Calculated properties

Crystal & System & Theory & Remark & log10(k_reverse [s⁻¹]) at 125 °C, incl. ZPE & log10(k_reverse [s⁻¹]) at 400 °C, incl. ZPE \\
\hline
near-interface oxygen vacancy in a-Al2O3/a-InGaZn4O7 & 6.7 Å into the amorphous InGaZn4O7 from interface 2, total charge 0, reaction: the O vacancy + H2 → 2 H on its cations & r²SCAN + transition-state theory with a kT/h prefactor & one path at one site in one model; the products have a lower arrangement; not checked against measurements & 2.8 & 7.2 \\
regular O site near the interface between amorphous InGa3Zn2O8 and amorphous Al2O3 on top of it & 4.0 Å into the amorphous InGa3Zn2O8 from interface 1, total charge +1, reaction: O-H → H on another O, sought towards the channel's middle & HISS + transition-state theory with a kT/h prefactor & one path at one site in one model; the products have a lower arrangement; not checked against measurements & 4.4 & 8.1 \\
unbroken, regular Si-O bond in the vicinity of the a-SiO2-on-a-InGaZnO4 interface (model no. 2) & 0.8 Å into the amorphous SiO2 from interface 2, total charge 0, reaction: Si-O + H2 → Si-H + H-O & HISS + transition-state theory with a kT/h prefactor & one path at one site in one model; an end point may not be fully relaxed; more than one step, with one saddle converged; not checked against measurements & 9.7 & 11.2 \\
a regular Ga-O bond near the interface of amorphous HfO2 on amorphous InGaZn4O7 & 2.1 Å into the amorphous InGaZn4O7 from interface 1, total charge 0, reaction: Ga-O + H2 → Ga-H + H-O & r²SCAN+rVV10 + transition-state theory with a kT/h prefactor & one path at one site in one model; the products have a lower arrangement; not checked against measurements & 10.5 & 11.7 \\
dangling bond on an As atom back-bonded to one As, one Ga and one In, near the interface between Al2O3 and In0.5Ga0.5As(001) terminated by As & 1.3 Å into the In0.5Ga0.5As from interface 1, the upper As-terminated (001) face of In0.5Ga0.5As against Al2O3, total charge 0, reaction: As• + H2O → As-OH + H & HISS + transition-state theory with a kT/h prefactor & one path at one site in one model; the released atom ends up bonded, not free; an end point may not be fully relaxed; may include a change elsewhere in the stack; more than one step, with one saddle converged; not checked against measurements & 1.4 & 6.3 \\
a Si dangling bond (backed by two O and one Si) near the interface of SiO2 on Si(110) & 1.4 Å into the amorphous SiO2 from interface 1, total charge -1, reaction: Si-H + H in a bond of the channel → bare Si + H2 & HISS + transition-state theory with a kT/h prefactor & one path at one site in one model; the bonds that change differ from those named; the products have a lower arrangement; the same calculation in HSE06 missed its lab check & 5.4 & 8.7 \\